With rev-vdW-DF2, we obtain for the reaction HCHO* → HCO* + H* on Rh(111) precovered with 1.9 (Cp) per nm² (1.57 nm² cell) (remark: this method missed its lab check on clean surfaces' barriers; the clean surface's cell may differ in width) an energy of the transition state less that on the clean surface, both relative to the gas of -0.04 eV.
With rev-vdW-DF2, we obtain for CH3CH(CH3)OH(ads) → CH3CH(CH2)OH(ads) + H(ads) on Mo(110) at a PhEt precoverage of 1.7 nm⁻² (1.75 nm² cell, PhEt: ethylbenzene) (remark: this method missed its lab check on clean surfaces' barriers; the search may have missed a lower arrangement of the layer; the clean surface's cell may differ in width) an energy of the transition state less that on the clean surface, both relative to the gas of 0.28 eV.
With optB88-vdW//rev-vdW-DF2, we obtain for the reaction Si3H8* + Cl* → SiH3SiH2SiH2* + HCl* on Co/Si-terminated CoSi(100) precovered with 8.5 Cl per nm² (1.17 nm² cell) (remark: the same calculation in rev-vdW-DF2 missed its lab check on clean surfaces' barriers; the barrier may be too high, as the path starts above the reactants' lowest state; the surface itself rearranges; the layer rearranges into a higher form than its reference, and a lower one may exist; it binds differently on the clean surface) an energy of the transition state less that on the clean surface, both relative to the gas of 5.09 eV.
With optB88-vdW//rev-vdW-DF2, we obtain for the decomposition of SiH3Cl* to SiH3* + Cl* over silicon-terminated tetragonal WSi2(112) with preadsorbed oxygen (12.9 atoms/nm²) (1.24 nm² cell) (remark: the same calculation in rev-vdW-DF2 missed its lab check on clean surfaces' barriers; the surface itself rearranges; may include a further rebuilding of the surface; it binds differently on the clean surface) an energy of the transition state less that on the clean surface, both relative to the gas of 1.06 eV.
Calculations on the reaction RhF6* → RhF5* + F* on Si-terminated MnP-type RhSi(011) (axes b < a < c) precovered with 3.8 N(CH3)2 per nm² (1.58 nm² cell) with rev-vdW-DF2 (remark: this method missed its lab check on clean surfaces' barriers; the layer rearranges into a higher form than its reference, and a lower one may exist; the clean surface's value is doubtful) yield an energy of the transition state less that on the clean surface, both relative to the gas of -0.45 eV.
Calculations on the dissociation of adsorbed HI into adsorbed H and I on Ru(0001) with 2.9 preadsorbed PF3 per nm² (1.02 nm² cell) with RPBE//rev-vdW-DF2 (remark: the clean surface's value is doubtful; the saddle is mainly another motion than the bond's breaking) yield an energy of the transition state less that on the clean surface, both relative to the gas of 0.04 eV.
Calculations on the reaction NiCp(NO)* → Ni(NO)* + (Cp)* on Ni-terminated δ-Ni2Si(100) (axes b < a < c) precovered with 7.6 H per nm² (1.05 nm² cell) with RPBE//rev-vdW-DF2 (remark: the barrier may be too high, as the path starts above the reactants' lowest state; the layer rearranges into a higher form than its reference, and a lower one may exist; the clean surface was searched harder than the layer) yield an energy of the transition state less that on the clean surface, both relative to the gas of 1.41 eV.
Calculations on the reaction Si2Cl6* → SiCl2SiCl3* + Cl* on Si-terminated NbSi2(10-12) precovered with 3.3 N(CH3)2 per nm² (1.53 nm² cell) with r²SCAN+rVV10//rev-vdW-DF2 (remark: the same calculation in rev-vdW-DF2 missed its lab check on clean surfaces' barriers; the layer rearranges into a higher form than its reference, and a lower one may exist; the search may have missed a lower arrangement of the layer; getting through the layer probably has a higher barrier; it binds differently on the clean surface) yield an energy of the transition state less that on the clean surface, both relative to the gas of -0.46 eV.
With r²SCAN+rVV10//rev-vdW-DF2, we obtain for decomposition of Ni(CH2CHCH)* to Ni* + CH2CHCH* on Al/Ni-terminated NiAl(110) pre-dosed with 6.4 Al(CH3) per nm² (0.94 nm² cell) (remark: the same calculation in rev-vdW-DF2 missed its lab check on clean surfaces' barriers; the layer rearranges into a higher form than its reference, and a lower one may exist; it binds differently on the clean surface) an energy of the transition state less that on the clean surface, both relative to the gas of -0.15 eV.
Calculations on the AlI3* → AlI2* + I* step on Al-terminated Al3Ta(110) at a CH3O precoverage of 8.6 nm⁻² (1.4 nm² cell) with optB88-vdW//rev-vdW-DF2 (remark: the same calculation in rev-vdW-DF2 missed its lab check on clean surfaces' barriers; the layer has a lower arrangement that the search missed; the surface itself rearranges; only an estimate, as no saddle converged; it binds differently on the clean surface) yield an energy of the transition state less that on the clean surface, both relative to the gas of 2.17 eV.
Calculations on the reaction Si3H8* → SiH3SiHSiH3* + H* on Si-terminated tetragonal MoSi2(112) precovered with 1.8 C6H6 per nm² (1.65 nm² cell) with RPBE//rev-vdW-DF2 (remark: the clean surface's cell may differ in width; it binds differently on the clean surface) yield an energy of the transition state less that on the clean surface, both relative to the gas of 0.61 eV.
Calculations on Al(CH3)2Cl* → Al(CH3)2* + Cl* on Br-precovered, Al-terminated Al3Ti(110) (8.6 Br/nm²) (1.4 nm² cell) with optB88-vdW//rev-vdW-DF2 (remark: the same calculation in rev-vdW-DF2 missed its lab check on clean surfaces' barriers; the layer has a lower arrangement that the search missed; the surface itself rearranges; counts from the reactant's rearranged layer; the top may be too high, as its layer is in a higher form than the reactant's; may include a further rebuilding of the surface; it binds differently on the clean surface; the clean surface's value is doubtful) yield an energy of the transition state less that on the clean surface, both relative to the gas of 2.09 eV.
Calculations on TaI5* → TaI4* + I* on Ta-precovered, Si-terminated TaSi2(10-12) (17.7 Ta/nm²) (1.53 nm² cell) with optB88-vdW//rev-vdW-DF2 (remark: the same calculation in rev-vdW-DF2 missed its lab check on clean surfaces' barriers; the layer has a lower arrangement that the search missed; the surface itself rearranges; the clean surface was searched harder than the layer; only an estimate, as no saddle converged; a reactant or product has no intact minimum; the clean surface's value is doubtful) yield an energy of the transition state less that on the clean surface, both relative to the gas of -5.34 eV.
Calculations on the reaction OH* → H* + O* on Si-terminated Mo3Si(110) precovered with 17.7 O per nm² (1.35 nm² cell) with RPBE//rev-vdW-DF2 (remark: the layer has a lower arrangement that the search missed; the barrier may be too high, as the path starts above the reactants' lowest state; the surface itself rearranges; counts from the reactant's rearranged layer; the top may be too high, as its layer is in a higher form than the reactant's; may include a further rebuilding of the surface) yield an energy of the transition state less that on the clean surface, both relative to the gas of -0.05 eV.
With optB88-vdW//rev-vdW-DF2, we obtain for the reaction Al(CH3)3* → Al(CH3)2* + CH3* on Al-terminated γ-TiAl(110) precovered with 8.8 Cl per nm² (1.37 nm² cell) (remark: the same calculation in rev-vdW-DF2 missed its lab check on clean surfaces' barriers; the layer has a lower arrangement that the search missed; the surface itself rearranges; counts from the reactant's rearranged layer; the search may have missed a lower arrangement of the layer; may include a further rebuilding of the surface; the layer is metastable; it binds differently on the clean surface) an energy of the transition state less that on the clean surface, both relative to the gas of 0.48 eV.
With RPBE//rev-vdW-DF2, we obtain for the reaction NH3* → NH2* + H* on Ir(211) precovered with 1.6 (EtCp) per nm² (1.82 nm² cell) (remark: the clean surface's cell may differ in width) an energy of the transition state less that on the clean surface, both relative to the gas of 0.30 eV.